DFT results

a polar o-phase (Pca21) ZrO2 (100) film with 2 layers of metal ions and vacuum on both sides (bare slab, in-plane cell relaxed, areas taken before relaxation, polar axis [001]) was studied in PBEsol on r²SCAN+rVV10 geometries (remark: not checked against measurements; the film left that phase as it relaxed, and what it became depends on the search), where its surface excess energy per unit area relative to the parent crystal, averaged over both sides equals 0.731 J/m2, its E_rel (reference: bulk monoclinic P21/c) equals 639.3 meV per cation and its magnitude of the vacuum potential step across the slab equals 0.00 eV.

a vacuum-separated HfO2 (001) slab containing 2 cation layers and constructed from the monoclinic structure (space group P21/c) (bare slab, in-plane cell relaxed, areas from the unrelaxed cell) was studied in one-shot HSE06 on r²SCAN+rVV10 orbitals and geometries (remark: not checked against measurements; the film left that phase as it relaxed, and what it became depends on the search), where its surface excess energy per unit area relative to the parent crystal, averaged over both sides equals 0.753 J/m2 and its E_rel (reference: bulk monoclinic P21/c) equals 619.5 meV per cation.